DFT results

- FeSi-type RuGe: HSE06 magnetization M 0.00 μ_B/atom
- TeO3 (R-3c): r2SCAN magnetization M 0.00 μ_B/atom
- La4SnSe3 (I4/mmm): r2SCAN magnetization M 0.00 μ_B/atom
- ThW2O8 (C2/c): r2SCAN magnetization M 0.00 μ_B/atom
- ordered Sc0.25Al0.75N (No. 38): r2SCAN magnetization M 0.00 μ_B/atom
- ilmenite-type LiAsO3: HSE06+D3 magnetization M 0.00 μ_B/atom
- Zn3AlO4 (No. 121): r2SCAN magnetization M 0.00 μ_B/atom
- Cu2MgSnS4 (No. 111): r2SCAN magnetization M 0.00 μ_B/atom
- TiS (No. 187): r2SCAN magnetization M 0.00 μ_B/atom
- La2Pt4ZnSi3 (P-4m2): r2SCAN magnetization M 0.00 μ_B/atom
- BaHfN2 (No. 129): r2SCAN magnetization M 0.00 μ_B/atom
- hexagonal Ge2Sb2Te5 (P-3m1): rev-vdW-DF2 magnetization M 0.00 μ_B/atom
- Cu2HgSiSeS3 (No. 8): r²SCANh magnetization M 0.00 μ_B/atom
- Sc2WC2 (No. 12): r2SCAN (remark: the magnetic order is undecided) magnetization M 0.07 μ_B/atom
- Fe6Si2B (P-62m): r2SCAN magnetization M 1.48 μ_B/atom
- Ba2NbVO6 (No. 139): r2SCAN (remark: the magnetic order is undecided) magnetization M 0.00 μ_B/atom
- ordered In0.5Al0.5Se (No. 140): r2SCAN magnetization M 0.00 μ_B/atom
- Mn3Fe2Si3 (No. 193): r2SCAN magnetization M 1.61 μ_B/atom
- SrGaTaO5 (C2/c): r2SCAN magnetization M 0.00 μ_B/atom
- ThSc2 (No. 166): r2SCAN magnetization M 0.00 μ_B/atom
- Li3Zn (No. 139): r²SCAN+rVV10 magnetization M 0.00 μ_B/atom
- ZnSc2O4 (No. 227): HSE06 magnetization M 0.00 μ_B/atom
- CuCd2AlS4 (No. 82): r2SCAN magnetization M 0.00 μ_B/atom
- Mn2CoB2 (No. 127): r2SCAN magnetization M 1.39 μ_B/atom